DFT results

Mg$_{3}$Au$_{3}$Ge (R-3m); PBEsol; DOS within ~0.2 eV of E$_{F}$: 0.336 states/eV per atom